Computed values

crystal & method & valence offset (film less substrate) [eV] & conduction offset (film less substrate) [eV] \\
\hline
ScVO$_{4}$(110) (I4$_{1}$/amd) with a CaSc$_{2}$O$_{4}$(001) (Pnma) overlayer & r2SCAN+rVV10 with HSE06 band edges & 0.476 & 1.53 \\
CaO(100) (Fm$\bar{3}$m) with a ZnS(100) (F$\bar{4}$3m) overlayer & r2SCAN+rVV10 with HSE06 band edges & 1.17 & -0.734 \\
Sb$_{2}$Se$_{3}$(100) (Pnma) with a GaP(100) (F$\bar{4}$3m) overlayer & r2SCAN+rVV10 with HSE06 band edges & -0.411 & 0.460 \\
HfSe$_{3}$(001) (P2$_{1}$/m) with a ZnSe(100) (F$\bar{4}$3m) overlayer & r2SCAN+rVV10 with HSE06 band edges & 0.484 & 2.00 \\
CaUO$_{4}$(01$\bar{1}$2) (R$\bar{3}$m) with a CaS(100) (Fm$\bar{3}$m) overlayer & r2SCAN+rVV10 with HSE06 band edges & 1.97 & 1.78 \\
BiVO$_{4}$(010) (C2/c) with a PtS(101) (P4$_{2}$/mmc) overlayer & r2SCAN+rVV10 with HSE06 band edges & 1.96 & 0.388 \\
TiO$_{2}$(112) (I4$_{1}$/amd) with a Ga$_{2}$AsP(001) (P$\bar{4}$m2) [zincblende (100)] overlayer & r2SCAN+rVV10 with HSE06 band edges & 3.32 & 1.48 \\
SnO$_{2}$(100) (P4$_{2}$/mnm) with a Ta$_{3}$N$_{5}$(001) (Cmcm) overlayer & r2SCAN+rVV10 with HSE06 band edges & 2.71 & 2.09 \\
CuInS$_{2}$(110) (I$\bar{4}$2d) with an AgI(110) (F$\bar{4}$3m) overlayer & r2SCAN+rVV10 with HSE06 band edges & -0.486 & 0.602 \\
LuVO$_{4}$(100) (I4$_{1}$/amd) with a KAs(001) (P2$_{1}$2$_{1}$2$_{1}$) overlayer & r2SCAN+rVV10 with HSE06 band edges & 3.80 & 0.722 \\
P-6m2 GaSe(0001) on R-3m SnSb2Te4(0001) & r2SCAN+rVV10 with HSE06 band edges & -0.677 & 0.885 \\
BaMgF$_{4}$(010) (Cmc2$_{1}$) with a CaMg$_{2}$N$_{2}$(10$\bar{1}$1) (P$\bar{3}$m1) overlayer & r2SCAN+rVV10 with HSE06 band edges & 6.25 & 0.0967 \\